Relaxed structures from a DFT study of HfCp(NH)Cl2 adsorbed on Hf/N-terminated HfN(100)

They can include metastable forms and reference structures, such as a clean host or a free molecule. Learned potentials proposed many of the starting structures, and made any amorphous part.

A slab (C5Cl2H6Hf41N41), relaxed in rev-vdW-DF2 with the first 40 atoms held:
95
Lattice="10.1277 0 0 0 10.1277 0 0 0 25" pbc="T T F"
N 0.01 0 6
Hf 5.074 0 6
N 3.048 1.013 6
Hf 8.112 1.013 6
Hf 1.023 2.026 6
N 6.087 2.026 6
Hf 4.061 3.038 6
N 9.125 3.038 6
N 2.035 4.051 6
Hf 7.099 4.051 6
Hf 0.01 5.064 6
N 5.074 5.064 6
Hf 3.048 6.077 6
N 8.112 6.077 6
N 1.023 7.089 6
Hf 6.087 7.089 6
N 4.061 8.102 6
Hf 9.125 8.102 6
Hf 2.035 9.115 6
N 7.099 9.115 6
Hf 0.01 0 8.265
N 5.074 0 8.265
Hf 3.048 1.013 8.265
N 8.112 1.013 8.265
N 1.023 2.026 8.265
Hf 6.087 2.026 8.265
N 4.061 3.038 8.265
Hf 9.125 3.038 8.265
Hf 2.035 4.051 8.265
N 7.099 4.051 8.265
N 0.01 5.064 8.265
Hf 5.074 5.064 8.265
N 3.048 6.077 8.265
Hf 8.112 6.077 8.265
Hf 1.023 7.089 8.265
N 6.087 7.089 8.265
Hf 4.061 8.102 8.265
N 9.125 8.102 8.265
N 2.035 9.115 8.265
Hf 7.099 9.115 8.265
Hf 5.062 0.029 10.528
Hf 8.094 1.019 10.511
Hf 1.057 2.038 10.523
Hf 7.064 4.041 10.511
Hf 0.029 5.045 10.516
Hf 3.053 6.033 10.512
Hf 6.076 7.072 10.511
Hf 9.123 8.096 10.514
Hf 2.044 9.121 10.519
N 0.008 0.005 10.557
N 3.052 1.021 10.577
N 6.082 2.028 10.569
N 9.122 3.035 10.565
N 2.031 4.046 10.565
N 5.072 5.064 10.577
N 8.111 6.061 10.56
N 1.031 7.085 10.564
N 4.06 8.091 10.563
N 7.09 9.113 10.557
Hf 4.055 3.04 10.669
Hf 9.113 3.027 12.699
Hf 8.119 6.081 12.694
Hf 1.011 7.095 12.699
Hf 4.067 8.088 12.691
Hf 7.103 9.101 12.696
Hf 10.113 10.111 12.688
Hf 3.025 0.952 12.812
N 8.139 0.992 12.784
N 0.986 1.995 12.781
Hf 6.136 1.994 12.833
N 7.114 4.062 12.762
N 10.111 5.069 12.818
N 3.043 6.1 12.758
N 6.092 7.1 12.796
N 2.024 9.081 12.821
N 5.082 10.093 12.827
Hf 5.094 5.081 12.859
N 9.118 8.092 12.85
N 4.063 3.039 12.958
Hf 1.986 4.076 12.953
N 2.183 4.041 14.997
H 2.398 10.041 14.968
Hf 3.83 2.87 15.182
Cl 6.562 2.158 15.333
Cl 5.131 5.148 15.422
C 2.807 0.67 15.65
H 1.5 4.262 15.723
H 4.917 10.099 15.968
H 0.995 1.883 16.168
C 4.087 0.593 16.291
C 2.021 1.609 16.394
C 4.105 1.52 17.352
C 2.826 2.144 17.423
H 4.958 1.734 17.991
H 2.527 2.907 18.138

A slab (C5Cl2H6Hf41N41), relaxed in rev-vdW-DF2 with the first 40 atoms held:
95
Lattice="10.1277 0 0 0 10.1277 0 0 0 25" pbc="T T F"
N 0.01 0 6
Hf 5.074 0 6
N 3.048 1.013 6
Hf 8.112 1.013 6
Hf 1.023 2.026 6
N 6.087 2.026 6
Hf 4.061 3.038 6
N 9.125 3.038 6
N 2.035 4.051 6
Hf 7.099 4.051 6
Hf 0.01 5.064 6
N 5.074 5.064 6
Hf 3.048 6.077 6
N 8.112 6.077 6
N 1.023 7.089 6
Hf 6.087 7.089 6
N 4.061 8.102 6
Hf 9.125 8.102 6
Hf 2.035 9.115 6
N 7.099 9.115 6
Hf 0.01 0 8.265
N 5.074 0 8.265
Hf 3.048 1.013 8.265
N 8.112 1.013 8.265
N 1.023 2.026 8.265
Hf 6.087 2.026 8.265
N 4.061 3.038 8.265
Hf 9.125 3.038 8.265
Hf 2.035 4.051 8.265
N 7.099 4.051 8.265
N 0.01 5.064 8.265
Hf 5.074 5.064 8.265
N 3.048 6.077 8.265
Hf 8.112 6.077 8.265
Hf 1.023 7.089 8.265
N 6.087 7.089 8.265
Hf 4.061 8.102 8.265
N 9.125 8.102 8.265
N 2.035 9.115 8.265
Hf 7.099 9.115 8.265
Hf 8.104 1.006 10.519
Hf 1.025 2.031 10.514
Hf 4.072 3.055 10.511
Hf 7.095 4.094 10.512
Hf 10.119 5.082 10.516
Hf 3.084 6.087 10.511
Hf 9.091 8.089 10.523
Hf 2.054 9.108 10.511
Hf 5.086 10.098 10.528
N 3.058 1.015 10.557
N 6.088 2.036 10.564
N 9.117 3.042 10.564
N 2.037 4.066 10.56
N 5.076 5.063 10.577
N 8.117 6.081 10.565
N 1.026 7.092 10.564
N 4.066 8.099 10.569
N 7.096 9.107 10.578
N 0.013 10.122 10.557
Hf 6.093 7.088 10.668
Hf 0.035 0.016 12.688
Hf 3.045 1.026 12.696
Hf 6.081 2.039 12.692
Hf 9.137 3.032 12.699
Hf 2.029 4.046 12.694
Hf 1.035 7.1 12.699
N 5.066 0.035 12.826
N 8.124 1.046 12.822
N 4.056 3.028 12.796
N 7.105 4.027 12.758
N 0.037 5.058 12.818
N 3.034 6.066 12.763
Hf 4.013 8.134 12.834
N 9.162 8.132 12.781
N 2.01 9.135 12.785
Hf 7.124 9.175 12.813
N 1.03 2.035 12.851
Hf 5.054 5.046 12.859
Hf 8.163 6.051 12.952
N 6.086 7.087 12.957
H 7.761 0.084 14.977
N 7.966 6.082 14.994
Hf 6.323 7.259 15.183
Cl 3.598 7.978 15.335
Cl 5.016 4.982 15.422
H 8.645 5.855 15.722
C 7.354 9.453 15.657
H 5.247 0.026 15.989
H 9.166 8.232 16.162
C 6.077 9.529 16.304
C 8.141 8.508 16.393
C 7.34 7.969 17.423
C 6.061 8.596 17.36
H 5.211 8.381 18.003
H 7.64 7.201 18.132

A slab (C5Cl2H6Hf41N41), relaxed in rev-vdW-DF2 with the first 40 atoms held:
95
Lattice="10.1277 0 0 0 10.1277 0 0 0 25" pbc="T T F"
N 0.01 0 6
Hf 5.074 0 6
N 3.048 1.013 6
Hf 8.112 1.013 6
Hf 1.023 2.026 6
N 6.087 2.026 6
Hf 4.061 3.038 6
N 9.125 3.038 6
N 2.035 4.051 6
Hf 7.099 4.051 6
Hf 0.01 5.064 6
N 5.074 5.064 6
Hf 3.048 6.077 6
N 8.112 6.077 6
N 1.023 7.089 6
Hf 6.087 7.089 6
N 4.061 8.102 6
Hf 9.125 8.102 6
Hf 2.035 9.115 6
N 7.099 9.115 6
Hf 0.01 0 8.265
N 5.074 0 8.265
Hf 3.048 1.013 8.265
N 8.112 1.013 8.265
N 1.023 2.026 8.265
Hf 6.087 2.026 8.265
N 4.061 3.038 8.265
Hf 9.125 3.038 8.265
Hf 2.035 4.051 8.265
N 7.099 4.051 8.265
N 0.01 5.064 8.265
Hf 5.074 5.064 8.265
N 3.048 6.077 8.265
Hf 8.112 6.077 8.265
Hf 1.023 7.089 8.265
N 6.087 7.089 8.265
Hf 4.061 8.102 8.265
N 9.125 8.102 8.265
N 2.035 9.115 8.265
Hf 7.099 9.115 8.265
N 0.006 0 10.543
Hf 8.126 1.01 10.512
Hf 1.027 1.999 10.521
Hf 4.057 3.035 10.523
Hf 7.101 4.05 10.515
Hf 0.028 5.091 10.524
Hf 3.033 6.114 10.519
Hf 6.074 7.095 10.514
N 4.064 8.104 10.546
Hf 9.17 8.111 10.518
Hf 5.043 10.118 10.519
N 3.044 1.012 10.594
N 6.085 2.016 10.562
N 9.135 3.048 10.561
N 2.036 4.054 10.569
N 5.066 5.069 10.56
N 8.116 6.088 10.564
N 1.019 7.076 10.562
Hf 2.024 9.096 10.647
N 7.105 9.115 10.557
Hf 6.09 2.035 12.707
Hf 9.122 3.043 12.698
Hf 2.041 4.052 12.708
Hf 5.079 5.059 12.698
Hf 8.106 6.075 12.699
Hf 7.098 9.122 12.689
N 5.095 0.019 12.8
Hf 10.108 0.028 12.782
Hf 3.06 1.036 12.782
N 8.093 1.024 12.786
N 1.021 2.056 12.801
N 4.062 3.046 12.844
N 7.104 4.055 12.847
N 0.004 5.052 12.817
N 3.062 6.058 12.781
N 6.11 7.084 12.785
Hf 4.103 8.095 12.785
N 9.102 8.099 12.779
Hf 1.023 7.091 12.968
N 2.045 9.133 13.146
N 1.047 7.143 15.085
Cl 9.923 0.229 15.304
Cl 4.372 8.047 15.304
Hf 1.91 8.863 15.546
H 0.685 6.412 15.697
H 1.751 1.201 17.574
H 4.095 9.994 17.568
C 1.879 0.128 17.688
C 3.107 9.556 17.687
C 2.821 8.17 17.841
H 3.55 7.366 17.865
C 1.42 8.021 17.946
C 0.836 9.302 17.852
H 9.9 9.515 17.886
H 0.884 7.084 18.069

A slab (C5Cl2H6Hf41N41), relaxed in rev-vdW-DF2 with the first 40 atoms held:
95
Lattice="10.1277 0 0 0 10.1277 0 0 0 25" pbc="T T F"
N 0.01 0 6
Hf 5.074 0 6
N 3.048 1.013 6
Hf 8.112 1.013 6
Hf 1.023 2.026 6
N 6.087 2.026 6
Hf 4.061 3.038 6
N 9.125 3.038 6
N 2.035 4.051 6
Hf 7.099 4.051 6
Hf 0.01 5.064 6
N 5.074 5.064 6
Hf 3.048 6.077 6
N 8.112 6.077 6
N 1.023 7.089 6
Hf 6.087 7.089 6
N 4.061 8.102 6
Hf 9.125 8.102 6
Hf 2.035 9.115 6
N 7.099 9.115 6
Hf 0.01 0 8.265
N 5.074 0 8.265
Hf 3.048 1.013 8.265
N 8.112 1.013 8.265
N 1.023 2.026 8.265
Hf 6.087 2.026 8.265
N 4.061 3.038 8.265
Hf 9.125 3.038 8.265
Hf 2.035 4.051 8.265
N 7.099 4.051 8.265
N 0.01 5.064 8.265
Hf 5.074 5.064 8.265
N 3.048 6.077 8.265
Hf 8.112 6.077 8.265
Hf 1.023 7.089 8.265
N 6.087 7.089 8.265
Hf 4.061 8.102 8.265
N 9.125 8.102 8.265
N 2.035 9.115 8.265
Hf 7.099 9.115 8.265
Hf 8.076 1.003 10.511
Hf 1.041 2.007 10.516
Hf 4.066 2.995 10.512
Hf 7.088 4.034 10.511
Hf 0.008 5.058 10.514
Hf 3.057 6.083 10.519
Hf 6.075 7.119 10.528
Hf 9.106 8.109 10.511
Hf 2.07 9.128 10.523
N 3.043 1.008 10.564
N 6.085 2.026 10.577
N 9.123 3.023 10.56
N 2.043 4.048 10.564
N 5.073 5.053 10.564
N 8.102 6.074 10.557
N 1.02 7.095 10.557
N 4.065 8.11 10.578
N 7.094 9.118 10.569
N 0.006 10.125 10.564
Hf 5.068 0.002 10.668
Hf 9.131 3.043 12.694
Hf 2.023 4.057 12.699
Hf 5.08 5.05 12.692
Hf 8.116 6.063 12.696
Hf 0.998 7.074 12.688
Hf 10.125 10.117 12.699
N 8.126 1.024 12.763
N 0.995 2.031 12.818
N 4.056 3.063 12.758
N 7.104 4.062 12.796
N 3.036 6.043 12.821
N 6.095 7.055 12.826
Hf 4.037 8.042 12.812
N 9.151 8.082 12.785
N 1.998 9.085 12.781
Hf 7.148 9.084 12.834
Hf 6.106 2.043 12.859
N 0.003 5.055 12.851
N 5.074 0.002 12.958
Hf 2.998 1.039 12.95
N 3.193 1.009 14.994
H 3.43 6.993 14.976
Hf 4.836 9.962 15.183
Cl 7.562 9.242 15.335
Cl 6.144 2.109 15.422
H 2.508 1.229 15.718
C 3.819 7.761 15.657
H 5.928 7.081 16.02
H 1.99 8.968 16.13
C 5.089 7.701 16.32
C 3.014 8.702 16.377
C 5.082 8.64 17.371
C 3.797 9.254 17.413
H 5.922 8.867 18.024
H 3.481 10.024 18.113

A slab (C5Cl2H6Hf41N41), relaxed in rev-vdW-DF2 with the first 40 atoms held:
95
Lattice="10.1277 0 0 0 10.1277 0 0 0 25" pbc="T T F"
N 0.01 0 6
Hf 5.074 0 6
N 3.048 1.013 6
Hf 8.112 1.013 6
Hf 1.023 2.026 6
N 6.087 2.026 6
Hf 4.061 3.038 6
N 9.125 3.038 6
N 2.035 4.051 6
Hf 7.099 4.051 6
Hf 0.01 5.064 6
N 5.074 5.064 6
Hf 3.048 6.077 6
N 8.112 6.077 6
N 1.023 7.089 6
Hf 6.087 7.089 6
N 4.061 8.102 6
Hf 9.125 8.102 6
Hf 2.035 9.115 6
N 7.099 9.115 6
Hf 0.01 0 8.265
N 5.074 0 8.265
Hf 3.048 1.013 8.265
N 8.112 1.013 8.265
N 1.023 2.026 8.265
Hf 6.087 2.026 8.265
N 4.061 3.038 8.265
Hf 9.125 3.038 8.265
Hf 2.035 4.051 8.265
N 7.099 4.051 8.265
N 0.01 5.064 8.265
Hf 5.074 5.064 8.265
N 3.048 6.077 8.265
Hf 8.112 6.077 8.265
Hf 1.023 7.089 8.265
N 6.087 7.089 8.265
Hf 4.061 8.102 8.265
N 9.125 8.102 8.265
N 2.035 9.115 8.265
Hf 7.099 9.115 8.265
Hf 8.087 1.011 10.514
Hf 1.048 2.019 10.534
Hf 4.066 3.006 10.539
N 9.128 3.028 10.55
Hf 7.094 4.045 10.52
Hf 0.017 5.05 10.511
Hf 3.067 6.091 10.528
Hf 6.068 7.128 10.538
Hf 9.107 8.107 10.505
Hf 2.075 9.124 10.505
Hf 5.084 0.004 10.598
N 3.054 1.007 10.598
N 6.088 2.032 10.561
N 2.051 4.053 10.569
N 5.08 5.069 10.569
N 8.107 6.075 10.551
N 1.02 7.092 10.557
N 4.059 8.107 10.601
N 7.101 9.122 10.559
N 0.013 10.126 10.557
Hf 0.005 0.005 12.69
Hf 9.143 3.049 12.693
Hf 2.041 4.036 12.717
Hf 5.078 5.089 12.714
Hf 8.122 6.066 12.691
Hf 1.009 7.067 12.69
N 1.901 9.062 12.655
N 8.143 1.025 12.775
Hf 6.119 2.075 12.799
N 4.058 3.056 12.822
N 7.109 4.082 12.799
N 0.017 5.057 12.846
N 6.09 7.081 12.818
N 9.145 8.089 12.78
Hf 7.141 9.088 12.796
N 5.205 0.048 12.929
Hf 3.062 0.946 12.882
N 1.034 2.006 12.857
N 3.047 6.086 12.85
Hf 4.025 8.173 12.89
N 3.388 9.59 14.615
H 2.518 9.303 15.072
Cl 6.237 2.277 15.372
Cl 7.407 9.003 15.359
Hf 5.117 10.124 15.509
H 2.519 0.593 17.235
H 3.289 8.129 17.167
C 3.518 0.215 17.441
C 3.923 8.98 17.405
H 5.914 8.026 17.734
C 5.305 8.925 17.701
C 4.651 0.998 17.764
C 5.763 0.127 17.917
H 4.672 2.08 17.854
H 6.785 0.425 18.137
